G-Nd2Si2O7: calculated and measured properties

Density: measured: 5.04 g/cm³ (type G (pseudo-orthorhombic, P21/n), powder, X-ray density); 5.01 g/cm³ (type G (pseudo-orthorhombic, P21/n), powder, 293 K, pycnometer) | calculated: DFT-r2SCAN 4.98 g/cm³